Calculated properties

According to r²SCAN, a (201)-oriented surface of HfTa3C4 (#65) has a workfunction of 3.38 eV. According to GGA-PBEsol, the (110) surface of Mo3Ir (Pm-3n) has a workfunction of 4.39 eV. At the r²SCAN level, a (010)-oriented surface of SrPt2As2 (#14) shows a workfunction of 3.95 eV. According to r2SCAN+rVV10, a (001)-oriented surface of rock-salt YBi has a workfunction of 4.00 eV. At the r²SCAN level, a (001)-oriented surface of Nb5InC2 (#71) shows a workfunction of 4.18 eV. According to r²SCAN, a (114)-oriented surface of Mg3Rh4As (#139) has a workfunction of 4.22 eV. At the RPBE level, the (31-1) surface of Ni5B2 (C2/c) (no spin) shows a workfunction of 4.54 eV. At the r²SCAN level, a (012)-oriented surface of SrLaAuSi3 (#69) shows a workfunction of 3.46 eV. According to r2SCAN+D4, a (0001)-oriented surface of 1T-TiSe2 has a workfunction of 5.52 eV. At the r²SCAN level, a (0001)-oriented surface of HfSe (#187) shows a workfunction of 4.89 eV. According to r²SCAN, a (150)-oriented surface of Zr2ZnN (#63) has a workfunction of 3.46 eV. According to r²SCAN, a (0001)-oriented surface of MgNi3Si2 (#194) (spin-unpolarized) has a workfunction of 3.18 eV.